First-principles data

Calculations on the (010) surface of Ni2AlAs (Pmc21) (5.7 Å film) with PBE yield a work function of 4.59 eV. Calculations on Mo₂WTaP₄ (Amm2, #38) with r2SCAN yield a density of states within about 0.4 eV of the Fermi energy of 0.429 states/eV per atom. Calculations on the WTa₂CN₂ (010) surface (Amm2, #38) (8.8 Å thick layer) with vdW-DF (remark: doubtful: it includes the strain energy of another functional's geometry) yield a γ_surf of 3.39 J/m^2. Calculations on a slab model of the (001) surface of palladium (Pd) (approximately 10 Å thick, with Cu on the outermost Pd sites) with PBEsol yield an average distance from each atom to its closest neighbor of 2.595 angstrom, a thickness d from the bottommost to the topmost atom of 7.301 angstrom and a minimum distance d_min from a substitution site to any atom in the rest of the slab of 2.559 angstrom.